DFT results

Task: estimate the PBEsol result for LiTlSSe (Cc).
Answer: bulk modulus B0 33 GPa

Task: estimate the PBEsol result for TiNb₂WN₄ (P3m1, no. 156).
Answer: bulk modulus B0 337 GPa

Q: What does PBEsol give for Nb2W3C2N3 (P-6m2)?
A: The bulk modulus B0 is 367 GPa.

Q: What does HSE06 give for BaNi₂Pb₂O₇ (I4/mmm, no. 139) (remark: not the ground state)?
A: The bulk modulus B0 is 138 GPa.

Q: What does MACE-MPA-0 (machine-learned potential) give for HfV₃CN₂ (Imm2, no. 44)?
A: The bulk modulus B0 is 212 GPa.

Q: What does PBEsol give for BaCdOSe (P6₃mc, no. 186)?
A: The bulk modulus B0 is 51 GPa.

Task: estimate the PBEsol result for Ta2WSi2 (P4/mbm).
Answer: bulk modulus B0 239 GPa

Q: What does PET-OMat-S (machine-learned potential) give for Ti₂GaSn (I4̄m2, no. 119)?
A: The bulk modulus B0 is 107 GPa.

Task: estimate the PBEsol result for MgHfPd2 (P4/mmm).
Answer: bulk modulus B0 105 GPa

Q: What does EAM (force field) give for Ti₅CuAl₄ (P4/mmm, no. 123)?
A: The bulk modulus B0 is 76 GPa.

Task: estimate the PBEsol result for BaFe₂C₂ (I4/mmm, no. 139).
Answer: bulk modulus B0 131 GPa

Task: estimate the PBEsol result for MgYCu₂ (P4/mmm, no. 123).
Answer: bulk modulus B0 72 GPa

Q: What does PBEsol give for RbKAu₄P₂ (I4̄, no. 82)?
A: The bulk modulus B0 is 34 GPa.

Q: What does PET-OMat-S (machine-learned potential) give for MnFeGa (I4mm, no. 107)?
A: The bulk modulus B0 is 109 GPa.

Q: What does PBEsol give for ScGaAl₂N₄ (P4̄2m, no. 111)?
A: The bulk modulus B0 is 180 GPa.

Q: What does PBEsol give for Ta₄CoP (I422, no. 97)?
A: The bulk modulus B0 is 249 GPa.

Task: estimate the PBEsol result for W₂IrPt (I4/mmm, no. 139).
Answer: bulk modulus B0 347 GPa

Q: What does MACE-MPA-0 (machine-learned potential) give for Mg₆SnO₈ (Fm3̄m, no. 225)?
A: The bulk modulus B0 is 128 GPa.

Q: What does r²SCAN give for Li₃WO₃F₃ (R3, no. 146)?
A: The bulk modulus B0 is 68 GPa.

Task: estimate the SevenNet-l3i5 (machine-learned potential) result for Zr₆AuGa (Pm3̄, no. 200).
Answer: bulk modulus B0 101 GPa

Q: What does HSE06 give for Zr₂AuGa (Cmmm, no. 65)?
A: The bulk modulus B0 is 127 GPa.

Q: What does PBEsol give for V₅Pd (P4/mmm, no. 123)?
A: The bulk modulus B0 is 203 GPa.

Q: What does PBEsol give for Mg4Al (Immm)?
A: The bulk modulus B0 is 44 GPa.

Task: estimate the PET-OMAD-S (machine-learned potential) result for ZrTaZn (Imma, no. 74).
Answer: bulk modulus B0 128 GPa